DFT-PBEsol predicts that CdN6Ta2Zn3 in C2, monoclinic has a transverse speed of sound in a polycrystal of 2.111 km/s and an elastic Debye temperature of 309.3 K.
DFT-PBEsol gives P2Sb2Ti in Amm2, orthorhombic a transverse speed of sound in a polycrystal of 2.545 km/s and an elastic Debye temperature of 307.3 K.
PET-MAD-S 1.6 (machine-learned potential) gives Hg2S2Se3Te5Zn8 in C2, monoclinic a transverse speed of sound in a polycrystal of 2.017 km/s and an elastic Debye temperature of 226.2 K.
DFT-r2SCAN predicts that Al2GaIr6Zn3 in Cmmm, orthorhombic has a transverse speed of sound in a polycrystal of 2.794 km/s and an elastic Debye temperature of 389.8 K.
SevenNet-0 (machine-learned potential) predicts that Ta4Ti2SnPb in C2 has a transverse speed of sound in a polycrystal of 1.705 km/s and an elastic Debye temperature of 215.5 K.
PET-OMat-S (machine-learned potential) predicts that Ge3NiPdRu2Si in Cm, monoclinic has a transverse speed of sound in a polycrystal of 2.732 km/s and an elastic Debye temperature of 371.2 K.
DFT-PBEsol predicts that AgAu3La2Y6 in I4mm, tetragonal has a transverse speed of sound in a polycrystal of 1.854 km/s and an elastic Debye temperature of 207.6 K.
DFT-r2SCAN gives BaCaPbSrTe4 in P2/m, monoclinic a transverse speed of sound in a polycrystal of 1.964 km/s and an elastic Debye temperature of 194.0 K.
DFT-r2SCAN gives AlIn3Pt4Ta4 in P-43m, cubic a transverse speed of sound in a polycrystal of 2.413 km/s and an elastic Debye temperature of 297.9 K.
DFT-PBEsol predicts that MnNiSn in P63/mmc has a transverse speed of sound in a polycrystal of 2.310 km/s and an elastic Debye temperature of 317.8 K.
PBEsol+D3 gives Mg4SSeTe2 in I-4, tetragonal a transverse speed of sound in a polycrystal of 1.907 km/s and an elastic Debye temperature of 210.0 K.
SevenNet-0 (machine-learned potential) gives Nb5MoPt2 in P-4m2 a transverse speed of sound in a polycrystal of 1.987 km/s and an elastic Debye temperature of 258.8 K.
DFT-PBEsol gives Ba2Br2CP2 in C2/m, monoclinic a transverse speed of sound in a polycrystal of 1.319 km/s and an elastic Debye temperature of 140.1 K.
DFT-r2SCAN gives Co4Ga3V in I4/mmm, tetragonal a transverse speed of sound in a polycrystal of 3.337 km/s and an elastic Debye temperature of 488.5 K.
MACE-MPA-0 (machine-learned potential) predicts that AlMg2NaS3Se in Cm, monoclinic has a transverse speed of sound in a polycrystal of 2.449 km/s and an elastic Debye temperature of 284.2 K.
EAM (force field) gives Al3PtTaTi in P63mc, hexagonal (remark: doubtful: it relaxed to a cell whose proportions differ from the given one's by over 8%) a transverse speed of sound in a polycrystal of 1.695 km/s and an elastic Debye temperature of 223.7 K.
SevenNet-0 (machine-learned potential) predicts that InPd6Pt2 in Immm, orthorhombic has a transverse speed of sound in a polycrystal of 1.640 km/s and an elastic Debye temperature of 218.8 K.
PET-OMAD-S (machine-learned potential) gives Mo3Nb12Ta in Amm2, orthorhombic a transverse speed of sound in a polycrystal of 1.857 km/s and an elastic Debye temperature of 243.4 K.
DFT-PBEsol gives Co3Fe4 in R-3m, rhombohedral a transverse speed of sound in a polycrystal of 3.555 km/s and an elastic Debye temperature of 530.8 K.
DFT-r2SCAN gives MgS2Se2Ta2 in Pnnm, orthorhombic a transverse speed of sound in a polycrystal of 2.736 km/s and an elastic Debye temperature of 336.7 K.
PET-OMat-S (machine-learned potential) predicts that Ge2NiTa5Zr in Amm2, orthorhombic has a transverse speed of sound in a polycrystal of 2.469 km/s and an elastic Debye temperature of 318.6 K.
DFT-PBEsol gives Ba2O6SrZn3 in C2, monoclinic a transverse speed of sound in a polycrystal of 2.434 km/s and an elastic Debye temperature of 323.5 K.
MACE-MPA-0 (machine-learned potential) predicts that Rh4Co4Hg4Al3Ga in P-43m has a transverse speed of sound in a polycrystal of 1.764 km/s and an elastic Debye temperature of 241.3 K.
SevenNet-l3i5 (machine-learned potential) predicts that ZrTi3B2 in Cm has a transverse speed of sound in a polycrystal of 3.407 km/s and an elastic Debye temperature of 470.8 K.